compound, system, method, remark, adsorption energy penalty vs. the clean surface (positive = weaker binding) [eV]
Ru(CO)2 adsorbed on Ru(0001) precovered with 7.9 CO per nm², 1.02 nm² cell, r2SCAN+rVV10//rev-vdW-DF2, the same calculation in rev-vdW-DF2 missed its lab check on clean surfaces; an adsorbed state may be short-lived; a ligand is bound by another atom than usual, 1.25